{"formula": "cubic Er4Ir7Ge6 (erbium iridium germanide)", "sg": "#229", "xc": "r²SCAN", "remark": "4f moments left out", "net magnetization [μ_B/atom]": 0.00}
{"formula": "monoclinic Mg8Hg7RuSe8S8", "sg": "#8", "xc": "r2SCAN+rVV10", "net magnetization [μ_B/atom]": 0.12}
{"formula": "orthorhombic Pd15Se2 (palladium selenide)", "sg": "#47", "xc": "r²SCAN", "remark": "the magnetic order is undecided", "net magnetization [μ_B/atom]": 0.20}
{"formula": "rhombohedral Rb3YTeO6", "sg": "#167", "xc": "r²SCAN", "net magnetization [μ_B/atom]": 0.00}
{"formula": "Mg3Pd20Si6", "sg": "I4/mmm", "xc": "r²SCAN", "net magnetization [μ_B/atom]": 0.00}
{"formula": "triclinic YBiSc2(BO3)4", "sg": "#1", "xc": "HSEsol", "net magnetization [μ_B/atom]": 0.00}
{"formula": "hexagonal Sr2CuAsTe", "sg": "#194", "xc": "r²SCAN", "net magnetization [μ_B/atom]": 0.00}
{"formula": "rhombohedral NbReO6 (niobium rhenium oxide)", "sg": "#146", "xc": "r²SCAN", "net magnetization [μ_B/atom]": 0.00}
{"formula": "clathrate-I Ba4Zn3Ge20", "xc": "r²SCAN", "net magnetization [μ_B/atom]": 0.00}
{"formula": "Ba2AgAsS", "sg": "P63/mmc", "xc": "r2SCAN+rVV10", "net magnetization [μ_B/atom]": 0.00}
{"formula": "tetragonal MgNiO2 (magnesium nickel oxide)", "sg": "#83", "xc": "HSE06", "net magnetization [μ_B/atom]": 0.00}
{"formula": "tetragonal LiGaTi2N4 (lithium gallium titanium nitride)", "sg": "#82", "xc": "HSE06", "net magnetization [μ_B/atom]": 0.00}
{"formula": "rhombohedral Tl3CaCdTa3O14", "sg": "#166", "xc": "r2SCAN+rVV10", "net magnetization [μ_B/atom]": 0.00}
{"formula": "cubic In3Bi intermetallic", "sg": "#221", "xc": "r2SCAN+rVV10", "net magnetization [μ_B/atom]": 0.00}
{"formula": "tetragonal TaGeSb", "sg": "#129", "xc": "revTPSS", "net magnetization [μ_B/atom]": 0.00}
{"formula": "hexagonal Ba7SiO4(BO3)3Br", "sg": "#186", "xc": "r2SCAN+rVV10", "net magnetization [μ_B/atom]": 0.00}
{"formula": "tetragonal U4Zr5C9 (uranium zirconium carbide)", "sg": "#139", "xc": "PBEsol", "net magnetization [μ_B/atom]": 0.00}
{"formula": "MgInAsTe", "sg": "Pmn21", "xc": "r2SCAN+rVV10", "net magnetization [μ_B/atom]": 0.00}
{"formula": "tetragonal GdZr6WO16 (gadolinium zirconium tungsten oxide)", "sg": "#119", "xc": "r²SCAN", "remark": "the magnetic order is undecided", "net magnetization [μ_B/atom]": 0.33}
{"formula": "monoclinic Cs2AgCuTeS", "sg": "#10", "xc": "HSE06+D3", "net magnetization [μ_B/atom]": 0.00}
{"formula": "monoclinic Pt2Sb3Te", "sg": "#7", "xc": "r2SCAN+rVV10", "net magnetization [μ_B/atom]": 0.00}
{"formula": "rhombohedral Zr3WRe5 intermetallic", "sg": "#166", "xc": "r²SCAN", "net magnetization [μ_B/atom]": 0.00}
{"formula": "orthorhombic SrSF", "sg": "#64", "xc": "r²SCAN", "net magnetization [μ_B/atom]": 0.00}
{"formula": "rhombohedral MgAl2V3O8 (magnesium aluminum vanadium oxide)", "sg": "#166", "xc": "r²SCAN", "net magnetization [μ_B/atom]": 0.00}